formula & case & method & remark & result \\
\hline
amorphous InGaZnO4 generated with a cooling rate of 270 K/ps & O atom (neighbours Ga at 1.81 Å (which has 4 O), Zn at 1.95 Å (5 O), In at 2.14 Å (5 O)), undefected host, quenched structure no. 6, broadening width 1 eV, energies corrected to reproduce the experimental peak in ZnO & r2SCAN with a full core hole & such values missed their lab check; a learned potential made the glass & O K-edge XANES onset energy at σ = 0.25 Mb 531.80 eV; E_centroid (O K-edge XAS, 528–548 eV) 538.65 eV; energy of the 1st of 2 peaks in the oxygen K-edge X-ray absorption spectrum 533.7 eV; O K-edge NEXAFS peak energy (2nd peak out of 2) 538.6 eV \\
amorphous In-Ga-O with In:Ga = 1:5 & O atom (neighbours Ga at 1.81 Å (which has 4 O), Ga at 1.85 Å (4 O), Ga at 1.97 Å (5 O)), undefected host, quenched structure no. 1, broadening width 1 eV, energies corrected to reproduce the experimental peak in ZnO & r2SCAN with half a core hole & such values missed their lab check; a learned potential made the glass & O K-edge XANES onset energy at σ = 0.25 Mb 533.41 eV; E_centroid (O K-edge XAS, 528–548 eV) 539.30 eV; energy of the 1st of 2 peaks in the oxygen K-edge X-ray absorption spectrum 537.0 eV; O K-edge NEXAFS peak energy (2nd peak out of 2) 544.8 eV \\
amorphous Ga-Zn-O with Ga:Zn = 2:1 & O atom (neighbours Ga at 1.87 Å (which has 4 O), Ga at 1.90 Å (4 O), Ga at 1.91 Å (4 O); 2.51 Å from the defect) at an O vacancy (charge 0; the missing O was bonded to 2 Ga and 1 Zn; nearest metals Ga at 1.6 Å, Zn at 1.8 Å, Ga at 2.3 Å, Ga at 2.5 Å and Zn at 3.4 Å), spectrum broadened by 1 eV, photon energies calibrated using the experimental ZnO peak & LAK with a full core hole on r2SCAN geometries & such values missed their lab check; a learned potential made the glass & O K-edge XANES onset energy at σ = 0.25 Mb 533.14 eV; E_centroid (O K-edge XAS, 528–548 eV) 538.57 eV; energy of the 1st of 2 peaks in the oxygen K-edge X-ray absorption spectrum 534.7 eV; O K-edge NEXAFS peak energy (2nd peak out of 2) 536.6 eV \\
amorphous mixed oxide of indium, gallium and zinc in the atomic proportions 2:1:1 & O atom (neighbours Zn at 1.95 Å (which has 4 O), Zn at 1.97 Å (4 O), In at 2.13 Å (6 O), In at 2.21 Å (6 O)), undefected host, quenched structure no. 5, broadening width 1 eV, energies corrected to reproduce the experimental peak in ZnO & LAK with a full core hole on r2SCAN geometries & such values missed their lab check; a learned potential made the glass & O K-edge XANES onset energy at σ = 0.25 Mb 532.20 eV; E_centroid (O K-edge XAS, 528–548 eV) 538.29 eV; energy of the 1st of 2 peaks in the oxygen K-edge X-ray absorption spectrum 534.4 eV; O K-edge NEXAFS peak energy (2nd peak out of 2) 538.1 eV \\
amorphous mixed oxide of indium, gallium and zinc in the atomic proportions 3:1:1 & O atom (neighbours Zn at 2.12 Å (which has 5 O), In at 2.12 Å (6 O), In at 2.13 Å (6 O), Zn at 2.14 Å (6 O)), undefected host, quenched structure no. 8, broadening width 1 eV, energies corrected to reproduce the experimental peak in ZnO & r2SCAN with a full core hole & such values missed their lab check; a learned potential made the glass & O K-edge XANES onset energy at σ = 0.25 Mb 531.35 eV; E_centroid (O K-edge XAS, 528–548 eV) 538.43 eV; energy of the 1st of 2 peaks in the oxygen K-edge X-ray absorption spectrum 533.2 eV; O K-edge NEXAFS peak energy (2nd peak out of 2) 539.3 eV \\
amorphous mixed oxide of indium, gallium and zinc in the atomic proportions 1:4:1 & O atom (neighbours Ga at 1.87 Å (which has 4 O), Zn at 1.93 Å (4 O), In at 2.23 Å (6 O); 1.43 Å from the defect) at an O vacancy (charge +2; the missing O was bonded to 2 Ga and 1 Zn; nearest metals Zn at 2.0 Å, Ga at 2.3 Å, Ga at 2.6 Å, In at 3.0 Å and Ga at 3.7 Å), spectrum broadened by 1 eV, photon energies calibrated using the experimental ZnO peak & r2SCAN with a full core hole & such values missed their lab check; a learned potential made the glass; includes a lasting rearrangement of the glass & O K-edge XANES onset energy at σ = 0.25 Mb 531.94 eV; E_centroid (O K-edge XAS, 528–548 eV) 538.06 eV; energy of the 1st of 3 peaks in the oxygen K-edge X-ray absorption spectrum 535.1 eV; O K-edge NEXAFS peak energy (2nd peak out of 3) 537.2 eV; photon energy at the 3rd of 3 O K-edge absorption maxima 545.5 eV \\
amorphous mixed oxide of indium, gallium and zinc in the atomic proportions 2:3:1 & O atom (neighbours Ga at 1.83 Å (which has 4 O), Zn at 1.92 Å (4 O), In at 2.09 Å (6 O)), undefected host, quenched structure no. 7, broadening width 1 eV, energies corrected to reproduce the experimental peak in ZnO & r2SCAN with half a core hole & such values missed their lab check; a learned potential made the glass & O K-edge XANES onset energy at σ = 0.25 Mb 532.12 eV; E_centroid (O K-edge XAS, 528–548 eV) 538.88 eV; O K-edge absorption peak energy (single peak) 537.1 eV \\
amorphous Ga-Zn oxide (Ga:Zn = 1:5) & O atom (neighbours Zn at 1.97 Å (which has 3 O), Zn at 1.98 Å (4 O), Zn at 1.98 Å (3 O), Zn at 1.98 Å (4 O); 2.65 Å from the defect) at an O vacancy (charge 0; the missing O was bonded to 4 Zn; nearest metals Zn at 1.5 Å, Zn at 1.8 Å, Zn at 1.9 Å, Zn at 2.5 Å and Zn at 3.3 Å), 1 eV broadening, energy scale calibrated to ZnO's measured peak & r2SCAN with a full core hole & such values missed their lab check; a learned potential made the glass & O K-edge XANES onset energy at σ = 0.25 Mb 531.77 eV; E_centroid (O K-edge XAS, 528–548 eV) 538.90 eV; energy of the 1st of 3 peaks in the oxygen K-edge X-ray absorption spectrum 533.3 eV; O K-edge NEXAFS peak energy (2nd peak out of 3) 538.0 eV; photon energy at the 3rd of 3 O K-edge absorption maxima 542.9 eV \\
amorphous In-Ga-Zn oxide (In:Ga:Zn = 2:2:1) & O atom (neighbours Ga at 1.85 Å (which has 4 O), Ga at 1.99 Å (6 O), In at 2.07 Å (6 O)), defect-free, quenched sample 7, rearranged to a lower form, 1 eV broadening, energy scale calibrated to ZnO's measured peak & r2SCAN with half a core hole & such values missed their lab check; a learned potential made the glass & O K-edge XANES onset energy at σ = 0.25 Mb 531.71 eV; E_centroid (O K-edge XAS, 528–548 eV) 538.94 eV; energy of the 1st of 4 peaks in the oxygen K-edge X-ray absorption spectrum 534.5 eV; O K-edge NEXAFS peak energy (2nd peak out of 4) 537.7 eV; photon energy at the 3rd of 4 O K-edge absorption maxima 541.6 eV; O K-edge XAS peak position (4th of 4 peaks) 545.0 eV \\
amorphous mixed oxide of indium, gallium and zinc in the atomic proportions 1:1:2 & O atom (of those within 4 Å) whose 1s level changes most at an O vacancy (charge +2) & LAK with a full core hole on r2SCAN geometries & such values missed their lab check; a learned potential made the glass; some sites aren't minima in HSE06; most sites include a lasting rearrangement of the glass & mean E_onset at the O K edge (3 sites bonded to 2 In + 2 Zn, threshold 0.25 Mb, broadening 1 eV, calibrated to expt. ZnO peak) 531.51 eV; mean O K-edge absorption onset over the 3 sites bonded to 1 In, 1 Ga and 1 Zn (cross-section threshold 0.25 Mb, 1 eV broadening, calibrated to the measured ZnO peak) 531.32 eV; mean O K-edge absorption onset over the 5 sites bonded to 1 In, 1 Ga and 2 Zn (cross-section threshold 0.25 Mb, 1 eV broadening, calibrated to the measured ZnO peak) 531.87 eV; spectral center of mass of the oxygen K-edge XAS within 528–548 eV, after 1 eV broadening and alignment to the measured ZnO peak, mean over 35 sites 538.43 eV; center of gravity of the O K-edge absorption spectrum between 528 and 548 eV (broadened by 1 eV, calibrated against the measured peak of ZnO, lowest of 35 sites) 537.97 eV; normalized first moment of the O K-edge XAS over 528–548 eV (1 eV broadening, energy axis aligned to the experimental ZnO peak, highest of 35 sites) 538.97 eV \\
amorphous In-Zn-O with In:Zn = 2:1 & O atom (neighbours Zn at 1.88 Å (which has 4 O), In at 2.09 Å (5 O), In at 2.13 Å (6 O); 3.49 Å from the defect) at an O vacancy (charge +2; the missing O was bonded to 3 In; nearest metals In at 2.1 Å, In at 2.5 Å, In at 2.8 Å, Zn at 3.0 Å and Zn at 3.3 Å), spectrum broadened by 1 eV, photon energies calibrated using the experimental ZnO peak & r2SCAN with half a core hole & such values missed their lab check; a learned potential made the glass; includes a lasting rearrangement of the glass & O K-edge XANES onset energy at σ = 0.25 Mb 531.05 eV; E_centroid (O K-edge XAS, 528–548 eV) 538.41 eV; energy of the 1st of 4 peaks in the oxygen K-edge X-ray absorption spectrum 534.7 eV; O K-edge NEXAFS peak energy (2nd peak out of 4) 536.4 eV; photon energy at the 3rd of 4 O K-edge absorption maxima 540.3 eV; O K-edge XAS peak position (4th of 4 peaks) 545.3 eV \\
amorphous Ga-Zn-O with Ga:Zn = 1:1 & O atom (neighbours Ga at 1.82 Å (which has 4 O), Ga at 1.93 Å (5 O), Zn at 1.97 Å (4 O)), undefected host, quenched structure no. 6, broadening width 1 eV, energies corrected to reproduce the experimental peak in ZnO & r2SCAN with half a core hole & such values missed their lab check; a learned potential made the glass & O K-edge XANES onset energy at σ = 0.25 Mb 532.37 eV; E_centroid (O K-edge XAS, 528–548 eV) 539.30 eV; energy of the 1st of 3 peaks in the oxygen K-edge X-ray absorption spectrum 534.5 eV; O K-edge NEXAFS peak energy (2nd peak out of 3) 538.2 eV; photon energy at the 3rd of 3 O K-edge absorption maxima 542.9 eV \\
amorphous In-Zn-O with In:Zn = 1:5 & O atom (of a hydroxyl; neighbours Zn at 2.00 Å (which has 5 O), Zn at 2.00 Å (4 O), Zn at 2.02 Å (4 O); H at 1.022 Å; 1.02 Å from the defect) at interstitial H (charge +1; as a hydroxyl; nearest metals Zn at 2.4 Å, Zn at 2.4 Å, Zn at 2.4 Å, Zn at 2.5 Å and Zn at 2.5 Å), spectrum broadened by 1 eV, photon energies calibrated using the experimental ZnO peak & LAK with a full core hole on r2SCAN geometries & such values missed their lab check; a learned potential made the glass & O K-edge XANES onset energy at σ = 0.25 Mb 533.78 eV; E_centroid (O K-edge XAS, 528–548 eV) 539.84 eV; O K-edge absorption peak energy (single peak) 540.0 eV \\
amorphous mixed oxide of indium, gallium and zinc in the atomic proportions 2:1:2 & mean spectrum of 56 random O atoms, pristine, broadened by 1 eV, energies aligned to the experimental peak of ZnO & r2SCAN with a full core hole & such values missed their lab check; a learned potential made the glass & O K-edge XANES onset energy at σ = 0.25 Mb 531.80 eV; E_centroid (O K-edge XAS, 528–548 eV) 538.49 eV; O K-edge absorption peak energy (single peak) 534.4 eV \\
amorphous mixed oxide of indium, gallium and zinc in the atomic proportions 4:1:1 & O atom (neighbours In at 2.14 Å (which has 6 O), In at 2.18 Å (6 O), In at 2.24 Å (5 O), In at 2.40 Å (5 O)), defect-free, quenched sample 7, rearranged to a lower-energy structure, broadened by 1 eV, energy axis aligned to the experimental ZnO peak & LAK with a full core hole on r2SCAN geometries & such values missed their lab check; a learned potential made the glass & O K-edge XANES onset energy at σ = 0.25 Mb 531.47 eV; E_centroid (O K-edge XAS, 528–548 eV) 537.98 eV; energy of the 1st of 2 peaks in the oxygen K-edge X-ray absorption spectrum 533.4 eV; O K-edge NEXAFS peak energy (2nd peak out of 2) 538.6 eV \\
amorphous Ga-Zn oxide (Ga:Zn = 1:2) & O atom (neighbours Ga at 1.87 Å (which has 4 O), Zn at 1.89 Å (4 O), Zn at 2.02 Å (4 O)), defect-free, quenched sample 4, rearranged to a lower form, 1 eV broadening, energy scale calibrated to ZnO's measured peak & r2SCAN with a full core hole & such values missed their lab check; a learned potential made the glass & O K-edge XANES onset energy at σ = 0.25 Mb 531.94 eV; E_centroid (O K-edge XAS, 528–548 eV) 538.40 eV; energy of the 1st of 3 peaks in the oxygen K-edge X-ray absorption spectrum 534.2 eV; O K-edge NEXAFS peak energy (2nd peak out of 3) 540.0 eV; photon energy at the 3rd of 3 O K-edge absorption maxima 543.8 eV \\